compound  symmetry  system  functional  result
Pd₅Mg  Cmmm  +2.4% biaxial strain in the (001) plane  DFT-r2SCAN  longest center-to-vertex distance in the Pd coordination polyhedron 2.838 Å; out-of-plane strain ε⊥ for the (001) orientation -3.533 %
ZrNbWPd  Immm  -1% uniaxial strain along [010]  DFT-r2SCAN  longest center-to-vertex distance in the Pd coordination polyhedron 3.427 Å; average lateral strain 0.341 %